DFT results

We ran DFT-r2SCAN on Se at the Te position (SeTe) in rock-salt gallium telluride (1/16 substitution) and found that its density of states within about 0.4 eV of the Fermi energy is 0.370 states/eV per atom.
We ran DFT-PBEsol on Mo at the Ru position (MoRu) in 6H-Ba₃CaRu₂O₉ (1/4 substitution) (remark: not the ground state) and found that its substitution energy is -4.21 eV.
When a sheet of HfTiPt2Se8 in C2 (2 layers) is calculated with rVV10 (remark: doubtful: the k-points may have missed a band edge, or a crossing of bands), the CBM depth below vacuum is 4.89 eV.
We ran SOGGA on TiMnCo4 in F-43m and found that its density of states within about 0.4 eV of the Fermi energy is 1.172 states/eV per atom, its DOS spin polarization near EF is -39.74 % and its maximum local spin moment is 3.309 μ_B.